compound & symmetry & case & method & result \\
\hline
W5Mo2 & Fmmm & (100) surface, 4.7 Å film & MACE-MPA-0 (machine-learned potential) & E$_{surf}$ 3.88 J/m² \\
indium gallium telluride InGaTe$_{2}$ & P-6m2, #187 & - & r²SCAN+D3(BJ) & hole eff. mass (directional harmonic avg.) 0.234 m₀; G$_{Hill}$ 13.78 GPa; isotropic Young's modulus in the Voigt–Reuss–Hill (VRH) scheme 34.32 GPa; elastic stiffness coefficient c$_{11}$ 65.72 GPa; elastic stiffness coefficient c$_{12}$ 18.18 GPa; elastic stiffness coefficient c$_{13}$ 7.21 GPa \\